{"formula": "Ru2Al3", "sg": "I4/mmm", "case": "Ni migration by the vacancy mechanism, on Ru's site, paired with a vacancy of Ru", "xc": "RPBE on r2SCAN geometries", "remark": "not checked against measurements; an upper bound; activation energies built on it missed their lab check", "barrier to migration parallel to the (001) plane [eV]": 3.04, "upper bound on the 3D migration barrier [eV]": 5.68, "peak energy of the highest impurity–vacancy exchange step, measured from the most strongly bound impurity–vacancy pair [eV]": 2.39}
{"formula": "diffusion of the interstitial C along the Σ7 (321)[-111] symmetric tilt grain boundary in CsCl-type NiAl", "xc": "r2SCAN", "remark": "not checked against measurements", "energy barrier to migration along [-111] [eV]": 1.10, "energy barrier to migration along [1-45] [eV]": 2.29, "excess migration barrier over bulk for the easiest direction [eV]": 0.67, "migration barrier in the easiest direction minus the bulk's, plus the segregation energy [eV]": -1.16}
{"formula": "VN (vanadium nitride)", "sg": "P-6m2, No. 187", "case": "Mn hopping between interstitial positions", "xc": "optB86b-vdW on r2SCAN geometries", "remark": "not checked against measurements; a lower path may be missing", "activation energy for migration in the [001] direction [eV]": 1.71, "upper bound on the 3D migration barrier [eV]": 2.16, "dissolution energy of Mn at the rate-limiting saddle point (reference: bulk manganese) [eV]": 9.29}
{"formula": "RhSi (rhodium silicide)", "sg": "Pnma, No. 62", "case": "Cr hopping between interstitial positions, b is the shortest and c the longest lattice vector", "xc": "PBEsol on r2SCAN geometries", "remark": "not checked against measurements", "activation energy for migration in the [010] direction [eV]": 1.04, "barrier to migration parallel to the (100) plane [eV]": 1.32, "migration barrier in all three dimensions [eV]": 1.68, "dissolution energy of Cr at the rate-limiting saddle point (reference: bulk chromium) [eV]": 4.51}
{"formula": "Ti2AlC (titanium aluminum carbide)", "sg": "P63/mmc, No. 194", "case": "vanadium diffusion via vacancies, V substituting for Al together with an Al vacancy as the initial state, whose lowest-energy solute-vacancy complex places V on an Ti site", "xc": "r2SCAN", "remark": "not checked against measurements; an upper bound; activation energies built on it missed their lab check", "barrier to migration parallel to the (001) plane [eV]": 0.92, "peak energy of the highest impurity–vacancy exchange step, measured from the most strongly bound impurity–vacancy pair [eV]": 0.81}
{"formula": "diffusion of the interstitial F along the (211) twin boundary in C11b MoSi2", "xc": "r2SCAN", "remark": "not checked against measurements; some host atoms leave their sites in the lowest form", "energy barrier to migration along [1-20] [eV]": 1.21, "energy barrier to migration along [21-5] [eV]": 1.21, "excess migration barrier over bulk for the easiest direction [eV]": 0.74, "migration barrier in the easiest direction minus the bulk's, plus the segregation energy [eV]": -2.15}
{"formula": "diffusion of the pair of substitutional C and a vacancy on N sites along the (10-12) twin boundary in WC-type TaN", "xc": "r2SCAN", "remark": "not checked against measurements", "energy barrier to migration along [1-210] [eV]": 3.40, "energy barrier to migration along [10-1-1] [eV]": 4.43, "excess migration barrier over bulk for the easiest direction [eV]": -1.16, "migration barrier in the easiest direction minus the bulk's, plus the segregation energy [eV]": -2.81}
{"formula": "HfC", "sg": "Fm-3m", "case": "Na migration by the vacancy mechanism, on Hf's site, paired with a vacancy of Hf", "xc": "optB86b-vdW on r2SCAN geometries", "remark": "not checked against measurements; a lower path may be missing; activation energies built on it missed their lab check", "migration barrier in all three dimensions [eV]": 5.26, "peak energy of the highest impurity–vacancy exchange step, measured from the most strongly bound impurity–vacancy pair [eV]": 4.02}
{"formula": "ZB InP", "case": "Ar hopping between interstitial positions, path: the lowest for long-range travel, charge 0", "xc": "PBEsol", "E_mig [eV]": 0.96}
{"formula": "diffusion of the pair of substitutional Ru and a vacancy on Al sites along the Σ5 (310)[001] symmetric tilt grain boundary in CsCl-type RhAl", "xc": "PBEsol", "remark": "not checked against measurements; a path might leave an antisite behind; not relaxed in its magnetic state", "energy barrier to migration along [1-30] [eV]": 4.43}
{"formula": "diffusion of the pair of substitutional Cl and a vacancy on Cu sites along the (112)[1-10] symmetric tilt grain boundary in θ-CuAl2", "xc": "RPBE", "remark": "not checked against measurements; a path might leave an antisite behind; a lower path may exist", "energy barrier to migration along [1-10] [eV]": 2.21, "energy barrier to migration along [11-1] [eV]": 2.21}
{"formula": "intermetallic NbAl3", "sg": "I4/mmm, No. 139", "case": "Hf diffusion via vacancies, occupying the Al lattice site, associated with a missing Al atom", "xc": "optB86b-vdW on r2SCAN geometries", "remark": "not checked against measurements; an upper bound; activation energies built on it missed their lab check", "barrier to migration parallel to the (001) plane [eV]": 1.20, "upper bound on the 3D migration barrier [eV]": 1.62, "peak energy of the highest impurity–vacancy exchange step, measured from the most strongly bound impurity–vacancy pair [eV]": 0.47}
{"formula": "Ti2AlN (titanium aluminum nitride)", "sg": "P63/mmc, No. 194", "case": "Au diffusion via vacancies, occupying the Al lattice site, associated with a missing Al atom", "xc": "RPBE on r2SCAN geometries", "remark": "not checked against measurements; activation energies built on it missed their lab check", "barrier to migration parallel to the (001) plane [eV]": 0.75, "peak energy of the highest impurity–vacancy exchange step, measured from the most strongly bound impurity–vacancy pair [eV]": 0.59}
{"formula": "NbB2 (niobium boride)", "sg": "P6/mmm, No. 191", "case": "Cr diffusion via vacancies, occupying the Nb lattice site, associated with a missing Nb atom", "xc": "RPBE on r2SCAN geometries", "remark": "not checked against measurements; activation energies built on it missed their lab check", "barrier to migration parallel to the (001) plane [eV]": 5.12, "upper bound on the 3D migration barrier [eV]": 7.85, "peak energy of the highest impurity–vacancy exchange step, measured from the most strongly bound impurity–vacancy pair [eV]": 2.80}
{"formula": "ZrC", "sg": "Fm-3m", "case": "Si migration by the vacancy mechanism, on C's site, paired with a vacancy of C", "xc": "r2SCAN", "remark": "not checked against measurements; activation energies built on it missed their lab check", "migration barrier in all three dimensions [eV]": 2.66, "peak energy of the highest impurity–vacancy exchange step, measured from the most strongly bound impurity–vacancy pair [eV]": 2.66}
{"formula": "Ag", "sg": "Fm-3m, No. 225", "case": "Li diffusion via vacancies, occupying the Ag lattice site, associated with a missing Ag atom", "xc": "optB86b-vdW on r2SCAN geometries", "remark": "not checked against measurements", "migration barrier in all three dimensions [eV]": 0.61, "peak energy of the highest impurity–vacancy exchange step, measured from the most strongly bound impurity–vacancy pair [eV]": 0.31, "Eb(solute–vacancy), with Eb > 0 for attraction [eV]": 0.00}
{"formula": "B interstitial diffusion within the plane of the Σ3 (111)[1-10] symmetric tilt GB in CsCl-type RuAl", "xc": "r2SCAN", "remark": "not checked against measurements; some host atoms leave their sites in the lowest form", "energy barrier to migration along [1-10] [eV]": 0.91, "energy barrier to migration along [11-2] [eV]": 0.91, "excess migration barrier over bulk for the easiest direction [eV]": -0.47, "migration barrier in the easiest direction minus the bulk's, plus the segregation energy [eV]": -0.59}
{"formula": "cubic Y2O3", "sg": "Ia-3", "case": "Pt migration by the interstitial mechanism, path: the lowest for long-range travel, charge 0", "xc": "HSE06", "remark": "not checked against measurements", "E_mig [eV]": 1.57, "migration volume (positive if pressure raises the barrier) [Å^3]": -8.1, "strain derivative of the migration barrier for biaxial strain in the (001) plane (tensile positive), minimum over orientations [meV/%]": 11, "strain derivative of the migration barrier for biaxial strain in the (001) plane (tensile positive), maximum over orientations [meV/%]": 139, "min. dE_m/dε over orientations (uniaxial stress ∥ [110], tensile ε > 0) [meV/%]": -76, "maximum strain derivative of the migration barrier over orientations, uniaxial stress along [110] (tensile strain positive) [meV/%]": 140}
{"formula": "diffusion of the interstitial B along the Σ5 (210)[001] symmetric tilt grain boundary in L12 Al3Sc", "xc": "r2SCAN", "remark": "not checked against measurements", "energy barrier to migration along [001] [eV]": 0.78, "energy barrier to migration along [1-20] [eV]": 1.22, "excess migration barrier over bulk for the easiest direction [eV]": -0.96, "migration barrier in the easiest direction minus the bulk's, plus the segregation energy [eV]": -1.85}
{"formula": "diffusion of the pair of substitutional Ni and a vacancy on Ti sites in bulk C54 TiSi2", "xc": "r2SCAN", "remark": "not checked against measurements", "E_mig [eV]": 4.02}
{"formula": "TiSi", "sg": "Pnma", "case": "Hf migration by the vacancy mechanism, on Ti's site, paired with a vacancy of Ti, axes b < c < a", "xc": "RPBE on r2SCAN geometries", "remark": "not checked against measurements; activation energies built on it missed their lab check", "activation energy for migration in the [010] direction [eV]": 3.25, "upper bound on the 3D migration barrier [eV]": 3.80, "peak energy of the highest impurity–vacancy exchange step, measured from the most strongly bound impurity–vacancy pair [eV]": 3.10}
{"formula": "diffusion of the N vacancy along the Σ11 (113)[1-10] symmetric tilt grain boundary in rock-salt TiN", "xc": "PBEsol", "remark": "not checked against measurements", "energy barrier to migration along [1-10] [eV]": 0.77, "energy barrier to migration along [33-2] [eV]": 2.39, "excess migration barrier over bulk for the easiest direction [eV]": -2.94, "migration barrier in the easiest direction minus the bulk's, plus the segregation energy [eV]": -2.87}
{"formula": "diffusion of the interstitial C along the coincidence interface of tetragonal MoSi2(110) with Ti(0001)", "case": "4:9 surface unit cells, twist angle 0.1°, in-plane strain in Ti of 2.8% and 2.5%", "xc": "RPBE", "remark": "the same calculation in r2SCAN missed its lab check; an idealized interface; the defect probably lies lower away from the interface", "energy barrier to migration along [-111] [eV]": 1.31, "migration barrier in the plane, perpendicular to [-111] [eV]": 1.31, "excess migration barrier over bulk for the easiest direction [eV]": 0.95, "migration barrier in the easiest direction minus the bulk's, plus the segregation energy [eV]": -3.83}
{"formula": "Mo2C (molybdenum carbide)", "sg": "Pbcn, No. 60", "case": "vanadium hopping between interstitial positions, b > c > a", "xc": "RPBE on r2SCAN geometries", "remark": "not checked against measurements", "activation energy for migration in the [001] direction [eV]": 0.93, "migration barrier in all three dimensions [eV]": 1.48, "dissolution energy of V at the rate-limiting saddle point (reference: bulk vanadium) [eV]": 4.97}